reaction MeCpH* → (MeCp)* + H* on Hf/N-terminated HfN(100), MeCpH: 1-methylcyclopentadiene by rev-vdW-DF2 (remark: not checked against measurements) -> reaction energy for separately adsorbed reactants and products -0.62 eV
α-cristobalite SiO2(101) with 4.9 single silanols per nm², etch step (*O)SiF3 + HCOOH(g) → *OH + SiF3(OCHO)(g) (HCOOH breaking the last Si-O back bond; once the site has reacted with 2 HF), 1.63 nm² cell by r²SCAN+rVV10 -> pre-reaction highest occupied energy level of the slab with respect to vacuum -8.26 eV, slab LUMO energy vs. vacuum before the reaction step -1.62 eV, highest occupied orbital energy ε_HOMO of the slab relative to E_vac (post-step, any volatile product removed) -7.94 eV, position of the slab's lowest empty electronic level after the step and loss of any gaseous product (vacuum level set to zero) -1.46 eV
a single Pb adatom on W(110) by r²SCAN+rVV10 -> distance to the closest W atom at the energetically most favorable site 2.87 Å, Δz from the clean surface's topmost atom, at the most stable binding site 2.35 Å, Bader charge in the most favourable adsorption site 0.05 e, absolute Hirshfeld spin moment of the adatom at its most stable site 0.00 μB
amorphous mixed oxide of indium, gallium and zinc in the atomic proportions 1:4:1, O atom (bonded to 3 Ga; 3.12 Å from the defect) at an O vacancy holding two H (charge 0; as two H on metals; the missing O was bonded to 1 In, 1 Ga and 1 Zn; nearest metals Zn at 2.1 Å, Ga at 2.2 Å, In at 2.6 Å, Ga at 2.8 Å and Zn at 3.1 Å) by r2SCAN meta-GGA (remark: such values missed their lab check; a learned potential made the glass; the sign means little, as η is near 1) -> ¹⁷O quadrupole coupling constant (C_Q) -2.96 MHz, asymmetry parameter η of the electric field gradient tensor 0.98